Formula & Space group & System & Method & Remark & Result & measured \\
\hline
Ag$_{3}$Ni$_{3}$Sc$_{5}$Mg & Imm2 & - & r²SCAN & - & average volume per atom 17.6 Å³ per atom & - \\
Ge2SnC2 & Imm2 & - & rev-vdW-DF2 & - & calculated energy band gap 0.00 eV & - \\
GaMn$_{2}$Ta & P4/mmm & - & PET-OMat-S (machine-learned potential) & - & Hill shear modulus 91.34 GPa; E$_{Hill}$ 234.2 GPa; C$_{11}$ 303.3 GPa; C$_{12}$ 109.9 GPa; C$_{13}$ 136.3 GPa; C$_{33}$ 244.1 GPa & - \\
NiCoPt & P3m1 & - & r²SCAN & - & v$_{t}$ (polycrystal) 2.264 km s⁻¹; Θ$_{D}$ (elastic) 326.4 K & - \\
YRh2P2 & P4/nmm & - & LDA & - & formation energy from the elements -1.20 eV per atom & - \\
TaCoNi2 & Amm2 & - & vdW-DF2 & - & electronic density of states near the Fermi level (within about 0.2 eV) 0.418 states/eV per atom & - \\
NbV2P & Cmcm & -3% biaxial strain in the (001) plane, other dimensions held & optPBE-vdW & - & electronic density of states near the Fermi level (within about 0.2 eV) 0.572 states/eV per atom & - \\
CH$_{7}$N$_{7}$O$_{4}$ & Pc & -2% biaxial strain in the (001) plane & HSE06+D3(BJ) & doubtful: the cell isn't fully relaxed & CBM effective mass 5.92 m_e & - \\
RbTe & P$\bar{6}$2m & at 1 GPa & r²SCAN & - & calculated E$_{g}$ (direct) 1.224 eV & - \\
C$_{9}$H$_{5}$N & P$\bar{1}$ & - & AK13 & doubtful & CBM effective mass 4.57 m_e & - \\
MoWSn$_{2}$Se$_{8}$ & P3m1 & +4.5% shear strain between [0001] and [1-100] & rev-vdW-DF2 & - & electronic density of states near the Fermi level (within about 0.4 eV) 0.293 states/eV per atom; E(ε) − E(0) 1.159 meV/atom; shear stress 0.339 GPa & - \\
ZnCuO$_{2}$ & Pmmn & - & r²SCAN & - & electronic density of states near the Fermi level (within about 0.2 eV) 0.699 states/eV per atom & - \\
Co$_{6}$CAs$_{2}$ & P$\bar{3}$1m & at 10 GPa & PBEsol & - & calculated energy band gap 0.00 eV & - \\
ZnSiN2 & R-3m & - & r²SCAN & - & optical reflectivity at a wavelength of 589 nm 34.98 %; index of refraction n for 589 nm light 3.413; 589 nm extinction coefficient 1.233; index of refraction n for 193 nm light 1.946; 193 nm extinction coefficient 1.323 & ZnSiN2 (Pna21): refractive index 2.179 (film, at 676.4 nm, in the basal plane, TE min guided mode, assumed to be n_x) \\
fcc argon & - & at 1.5 GPa & HSE06+D3 & - & CBM effective mass 0.53 m_e & Ar (solid, Fm-3m) at ambient pressure: electron mass 0.5 m_e (from Wannier series of Xe impurity, impurity exciton spectra) \\
Al$_{5}$CoNbTi$_{3}$ & P4mm & - & r2SCAN+rVV10 & - & electronic density of states near the Fermi level (within about 0.2 eV) 0.683 states/eV per atom & - \\